Simulation summary

BaMgAu2Zn, slab cut parallel to the (100) plane, about 9 Å thick, with Cd for the outermost Au / DFT (PBEsol) / density of states within about 0.2 eV of the Fermi level: 0.624 states/eV per atom
Sc4Ag2InAl(10-10) surface (space group R-3m), 4.2 Å film / r2SCAN meta-GGA / density of states within about 0.2 eV of the Fermi level: 1.156 states/eV per atom
La3Ni4Si2 (space group C2/m) / r2SCAN meta-GGA / density of states within about 0.2 eV of the Fermi level: 0.747 states/eV per atom
La3In2Ge(10-10) surface (space group P-3m1), 18.6 Å film / DFT (PBEsol) / density of states within about 0.2 eV of the Fermi level: 0.769 states/eV per atom
W2B(101) surface (space group I4/mcm), 9.0 Å film / r2SCAN meta-GGA / density of states within about 0.2 eV of the Fermi level: 0.546 states/eV per atom
Hf3Ti2In, (010) film, about 13 Å thick ({110} on the underlying tetragonal axes) / HSE06 hybrid DFT / density of states within about 0.2 eV of the Fermi level: 1.122 states/eV per atom
Ir2NiCu2Al5 (space group Amm2), (010) surface, 4.2 Å film / DFT (PBEsol) / density of states within about 0.2 eV of the Fermi level: 0.480 states/eV per atom
RuPt3, (110) film, about 10 Å thick ({100} on the underlying cubic axes), with Au for the outermost Pt / DFT (PBEsol) / density of states within about 0.2 eV of the Fermi level: 1.163 states/eV per atom / spin polarisation near the Fermi level: 4.29 % / largest spin moment on one atom: 1.021 μB